Calculated properties

NiZnAl2 (P4/mmm) by r²SCAN => density ρ 5.47 g/cc, crystal binding energy relative to isolated atoms 3.59 eV/atom, density of states at the Fermi level 0.42 per eV per atom
CoNb<sub>2</sub>B<sub>2</sub> (P4/mbm) by r²SCAN => density ρ 7.81 g/cc, energy relative to competing phases 18 meV per atom, crystal binding energy relative to isolated atoms 6.66 eV/atom, density of states at the Fermi level 0.31 per eV per atom
Ta<sub>2</sub>NaC<sub>2</sub>F (P4/nmm) by r²SCAN => density ρ 10.21 g/cc, crystal binding energy relative to isolated atoms 6.83 eV/atom, density of states at the Fermi level 0.174 per eV per atom
MgNb2MoB4 (P3m1) by r²SCAN => density ρ 6.21 g/cc, crystal binding energy relative to isolated atoms 6.14 eV/atom, density of states at the Fermi level 0.333 per eV per atom
Hf<sub>2</sub>MgN<sub>2</sub> (P-3m1) by vdW-DF-cx => density ρ 10.08 g/cc, energy relative to competing phases 437 meV per atom, density of states at the Fermi level 0.58 per eV per atom
GaZn<sub>2</sub>BeIr<sub>4</sub> (P4/mmm) by PBEsol => density ρ 15.84 g/cc, energy relative to competing phases 53 meV per atom, density of states at the Fermi level 0.63 per eV per atom
ZnHf<sub>5</sub>B<sub>8</sub> (P-6m2) by r²SCAN => density ρ 10.99 g/cc, energy relative to competing phases 36 meV per atom, crystal binding energy relative to isolated atoms 6.83 eV/atom, density of states at the Fermi level 0.17 per eV per atom
Mg<sub>2</sub>GeO<sub>4</sub> (Fd-3m) by r²SCAN => density ρ 4.39 g/cc, energy relative to competing phases -18 meV per atom, crystal binding energy relative to isolated atoms 5.23 eV/atom [observed: density 4.389 g/cm³ (spinel, single crystal, 298 K)]
BiMgZnInO6 (Pna21) by r²SCAN => density ρ 6.83 g/cc, energy relative to competing phases 11 meV per atom, crystal binding energy relative to isolated atoms 4.20 eV/atom
GaCaGeN<sub>3</sub> (Cc) by r²SCAN => density ρ 4.81 g/cc, energy relative to competing phases 5 meV per atom, crystal binding energy relative to isolated atoms 4.61 eV/atom
Ta<sub>4</sub>CaN<sub>3</sub> (R-3m) by r²SCAN => density ρ 12.52 g/cc, energy relative to competing phases 46 meV per atom, crystal binding energy relative to isolated atoms 7.14 eV/atom, density of states at the Fermi level 0.33 per eV per atom
V<sub>3</sub>N<sub>2</sub> (R-3c) by r²SCAN+rVV10 => density ρ 6.22 g/cc, energy relative to competing phases 50 meV per atom, crystal binding energy relative to isolated atoms 6.09 eV/atom, density of states at the Fermi level 0.69 per eV per atom
Ti<sub>2</sub>C (R-3m) by r²SCAN => density ρ 4.52 g/cc, energy relative to competing phases 20 meV per atom, crystal binding energy relative to isolated atoms 6.39 eV/atom, density of states at the Fermi level 0.67 per eV per atom
Ta<sub>2</sub>TiGeC<sub>2</sub> (P6<sub>3</sub>mc) by r²SCAN => density ρ 10.91 g/cc, crystal binding energy relative to isolated atoms 7.34 eV/atom, density of states at the Fermi level 0.318 per eV per atom
Ga<sub>2</sub>ZnIr<sub>3</sub> (P4/mmm) by PBEsol => density ρ 15.93 g/cc, energy relative to competing phases 6 meV per atom, density of states at the Fermi level 0.19 per eV per atom
Ti<sub>3</sub>PbCa<sub>4</sub>O<sub>12</sub> (P2<sub>1</sub>) by r²SCAN => density ρ 4.95 g/cc, energy relative to competing phases 25 meV per atom, crystal binding energy relative to isolated atoms 6.02 eV/atom
BeV<sub>3</sub>Hf<sub>3</sub>Ge<sub>2</sub> (P-62m) by PBEsol => density ρ 9.96 g/cc, energy relative to competing phases 27 meV per atom, density of states at the Fermi level 0.29 per eV per atom
SnNb<sub>4</sub>Ta<sub>2</sub>C<sub>2</sub>P<sub>3</sub> (P-6m2) by r²SCAN => density ρ 8.86 g/cc, energy relative to competing phases 48 meV per atom, crystal binding energy relative to isolated atoms 6.66 eV/atom, density of states at the Fermi level 0.28 per eV per atom
Sn<sub>3</sub>In<sub>3</sub>Cd<sub>2</sub>O<sub>12</sub> (I2<sub>1</sub>3) by r²SCAN => density ρ 6.99 g/cc, energy relative to competing phases 54 meV per atom, crystal binding energy relative to isolated atoms 4.34 eV/atom, density of states at the Fermi level 0.05 per eV per atom
V3CAs (Cmcm) by r²SCAN => density ρ 6.65 g/cc, energy relative to competing phases 23 meV per atom, crystal binding energy relative to isolated atoms 5.50 eV/atom, density of states at the Fermi level 0.66 per eV per atom
Nb<sub>2</sub>MgO<sub>4</sub> (Pnnm) by PBEsol => density ρ 5.89 g/cc, energy relative to competing phases -48 meV per atom
AlCuHf<sub>7</sub> (Cmmm) by r²SCAN => density ρ 12.23 g/cc, energy relative to competing phases 36 meV per atom, crystal binding energy relative to isolated atoms 5.91 eV/atom, density of states at the Fermi level 0.86 per eV per atom
CuLaO<sub>3</sub> (Pbcm) by r²SCAN+U => density ρ 5.98 g/cc, energy relative to competing phases 25 meV per atom
WB (Fm-3m) by r²SCAN => density ρ 14.65 g/cc, energy relative to competing phases 249 meV per atom, crystal binding energy relative to isolated atoms 7.21 eV/atom, density of states at the Fermi level 0.48 per eV per atom [observed: WB (I41/amd): density 15.2 g/cm³ (298 K); WB (tetragonal, I41/amd): cohesive energy 7.73 eV per atom (atomization energy from thermochemical data at 298 K)]